Calculated properties

Compound; Space group; Method; Result
VRh5; Amm2; HSE; volume per atom 13.3 A^3/atom
YCuP; P-6m2; GGA-PBEsol; computed band gap 0.00 eV